Computed values

## ordered Mg₀.₅Zn₀.₅Te (R3m)
r²SCAN+rVV10 results
total magnetic moment per atom: 0.00 μ_B/atom

## FeNiSb (F-43m)
DFT-r2SCAN results
total magnetic moment per atom: 0.00 μ_B/atom
lab value: saturation moment per atom = 0.787 μB (C1_b half-Heusler)

## MgBeSn₂As₄ (I-4)
r²SCAN+rVV10 results
total magnetic moment per atom: 0.00 μ_B/atom

## Pd4Sn (R-3m)
DFT-r2SCAN results
total magnetic moment per atom: 0.00 μ_B/atom

## VTcSi₄ (P2₁/m)
DFT-r2SCAN results
total magnetic moment per atom: 0.00 μ_B/atom

## Ba₂CePtO₆ (Fm-3m)
r²SCAN+U results
total magnetic moment per atom: 0.00 μ_B/atom

## WO₃ (Pmn2₁)
DFT-r2SCAN results
total magnetic moment per atom: 0.00 μ_B/atom

## Ta₁₈W₁₂TlIn₅ (Pmm2)
DFT-r2SCAN results
total magnetic moment per atom: 0.00 μ_B/atom

## Sr₂₃BeZr₄O₃₂ (Cm)
PBE0 results
total magnetic moment per atom: 0.00 μ_B/atom

## Pt3Pb2Te2 (R-3m)
DFT-r2SCAN results
total magnetic moment per atom: 0.00 μ_B/atom

## CuAlI4 (P-42c)
r²SCAN+rVV10 results
total magnetic moment per atom: 0.00 μ_B/atom

## Ba₆Ti₄O₁₃(O₂) (P4/nmm)
r²SCAN+rVV10 results
total magnetic moment per atom: 0.00 μ_B/atom

## KPa₂ZrP₄ (R-3m)
DFT-r2SCAN results
total magnetic moment per atom: 0.00 μ_B/atom

## Ti4NbN5 (I4/m)
DFT-r2SCAN results
total magnetic moment per atom: 0.00 μ_B/atom

## ZrSiSb (Pnma)
DFT-r2SCAN results
total magnetic moment per atom: 0.00 μ_B/atom

## BaRu₂₁ (P-62m)
DFT-r2SCAN results
total magnetic moment per atom: 0.00 μ_B/atom